With r²SCAN, we obtain for an O atom (bonded to 1 In, 1 Ga and 1 Zn; 3.01 Å from the defect) at interstitial H (charge -1; as H on metal; nearest metals In at 1.7 Å, Zn at 2.5 Å, Ga at 2.7 Å, Ga at 2.7 Å and Ga at 3.6 Å) in amorphous InGaZnO$_4$ quenched at 3 K/ps (remark: such values missed their lab check; a learned potential made the glass; usually not the lowest form at this charge; includes a lasting rearrangement of the glass) a ¹⁷O quadrupolar coupling constant C_Q of 3.65 MHz and a quadrupole asymmetry parameter η of 0.89.